Calculated properties

## AgGaOS (P3m1), at 2.5 GPa
GGA-PBE results
remark: doubtful
mean Fermi velocity: 2.756 10⁵ m/s

## Ag₃Bi (Pm3̄m)
GGA-PBE results
remark: doubtful
mean Fermi velocity: 10.66 10⁵ m/s

## CaSn (Cmcm)
revTPSS results
remark: doubtful
mean Fermi velocity: 3.896 10⁵ m/s

## AgIn (P3m1), under uniaxial strain of -0.8% in the [0001] direction
revPBE results
mean Fermi velocity: 9.416 10⁵ m/s

## AuAg₃ (Cmmm)
WC results
remark: doubtful
mean Fermi velocity: 11.40 10⁵ m/s

## Li₂CdPb (Fm3̄m), at the lattice parameters of Li₂CdSb
r²SCAN results
remark: doubtful
mean Fermi velocity: 10.73 10⁵ m/s

## SbAlPAs (Pmm2)
GGA-PBEsol results
remark: doubtful
mean Fermi velocity: 8.181 10⁵ m/s

## SnZnS₂ (P4/mmm)
LDA results
mean Fermi velocity: 6.430 10⁵ m/s

## TaN (P63mc)
optB88-vdW results
remark: doubtful
mean Fermi velocity: 2.802 10⁵ m/s

## PdIr (R-3m), +2.4% biaxial strain in the (0001) plane
revPBE results
mean Fermi velocity: 4.102 10⁵ m/s

## HgZn (P-6m2)
GGA-PBE results
remark: doubtful
mean Fermi velocity: 12.06 10⁵ m/s

## TlPb₃ (Fm3̄m)
GGA-PBEsol results
remark: doubtful
mean Fermi velocity: 9.769 10⁵ m/s